DFT (r2SCAN) gives polar o-Hf0.5Zr0.5O2 co-doped with cation-site Y (3.12%) and anion-site F (1.56%) (zero stress, single Zr16Hf15YO63F SQS, single domain, axis 1 ∥ long axis, axis 3 ∥ P (fluorite reference)) (remark: not checked against measurements) a stiffness matrix element C11 of 364 GPa, a stiffness matrix element C22 of 396 GPa, a stiffness matrix element C33 of 389 GPa, a stiffness matrix element C23 of 129 GPa, a stiffness matrix element C13 of 106 GPa and a stiffness matrix element C12 of 140 GPa.
r2SCAN molecular dynamics gives the recoil ejection of ZnCl2 from the surface of HCl-modified (6.9 nm⁻²) reconstructed a-InGaZnO4 surface with OH (center-of-mass impulse on ZnCl2 along the outward normal, with its Zn atom 2.13 Å below the highest atom and 2 Zn-Cl bonds to the substrate, cell area 1.16 nm², T = 0 K) (remark: not checked against measurements; may be off, as the trajectory didn't conserve energy well; a learned potential made the glass; the threshold for a recoil of one of its atoms alone could be quite different) a threshold recoil energy of 2.77 eV and a minimum recoil energy for ejection over the removal energy at frozen geometry of 0.87.
r2SCAN on HSE06 geometries predicts that interstitial Ta in α-Al2O3 (R-3c) (charge +2, spin 1/2, about Ci symmetry, nucleus: Al with 6 O at 1.80 to 2.00 Å, 2.91 Å from the atom with the most spin, mean of 2 alike) (remark: this charge is never the stable one) has a Voronoi spin population of the atom of 0.003 electrons.
TASK on r2SCAN geometries gives 3C-SiC (F-43m) at a substitutional Tl doping level of 7.6×10²⁰/cm³ (1.56% of C sites) (neutral dopants on a regular lattice, r2SCAN cell of the dopant-free crystal, SOC off) (remark: not checked against measurements) a valence-band velocity renormalisation factor relative to the pristine band, unfolded, at one hole per dopant of 0.88, a retained unfolding weight (valence band, at the level for 1 hole per dopant) of 82 %, an atom-projected Tl fraction of the valence band at EF for a hole density equal to the dopant density of 0.5 % and a share of the band on the replaced atom before doping, valence band, at the level that one hole per dopant would reach of 1.1 %.
RPBE ΔSCF on r2SCAN+rVV10 geometries gives a C atom (bonded to 3 H and N; one of 6 alike) of intact adsorbed Al(NMe2)3 on Ru(0001), with a full layer of H in fcc hollows (coverage 0.99 per nm²) (remark: not checked against measurements; a bond of the surface opens) a core-level C 1s binding-energy shift (relative to C bonded to 3 H and N in gaseous Al(NMe2)3, after adding the adsorbate-free surface's work function) of -1.18 eV.
HSE06 ΔSCF on r2SCAN+rVV10 geometries predicts that a surface Ge atom (bonded to 3 Ge, and to Mo of the adsorbate; 1.8 Å below the adsorbate-free surface's top heavy atom) beside the adsorbed product of the step MoO2Cl* → MoO2* + Cl* (earlier: MoO2Cl2 dissociates at its bond to Cl) on clean Ge(100)-p(2×2) with buckled dimers (surface concentration Γ = 0.78 nm⁻²) (remark: its lab check passed, but had no case like this; a 3p hole stands in for the 3d one; the product may have lower forms) has a Ge 3d5/2 BE (vs. E_vac of the adsorbate-free surface, one-point calibration to experiment) of 33.55 eV and a ΔEB(Ge 3d5/2) relative to the substrate line of -0.27 eV.
HSE06//r2SCAN+rVV10 gives the reaction O(surface) + 2 HF(g) → 2 F(surface) + H2O(g) on pristine rutile GeO2(110) after substitution of 2 F for each of 5.6 O/nm² (surface area of 1.07 nm² per cell) (remark: not checked against measurements; sensitive to the slab's thickness) an average reaction energy from zero to this coverage of -0.96 eV and an avg. reaction energy, initial coverage 3.7 nm⁻², final coverage as stated of -0.57 eV.
r2SCAN+rVV10 gives the reaction B(C2H5)3(g) + H* → B(C2H5)2* + C2H6(g) (exchange with a surface group; the molecule's C atom bonds to the surface group's H atom, and the rest of the molecule stays on the surface) at a surface Ga atom on H-terminated GaN(0001) (0.75 ML H coverage, 1.05 nm² surface cell) a ZPE contribution to the surface reaction barrier Ea, referenced to the adsorbed reactant of 0.03 eV, a ZPE contribution to the saddle-point energy relative to the separated reactants of 0.02 eV, a ZPE correction to the adsorption energy of the unreacted adsorbed state of -0.01 eV and a ΔZPE of reaction (separated reactants → separated products) of 0.04 eV.